crystal  symmetry  case  theory  remark  result
EuMnO2  R-3m  +2% biaxial strain in the (0001) plane  GGA-PBE  not the ground state  mean carrier speed at the Fermi energy 1.202 10⁵ m/s; largest local magnetic moment (spin contribution) 6.457 μB; E_strained − E_unstrained 6.530 meV/atom; average in-plane normal stress (+ tensile, − compressive) 3.800 GPa
AuAgCu2  P4/mmm  -  MS2  doubtful  mean carrier speed at the Fermi energy 8.708 10⁵ m/s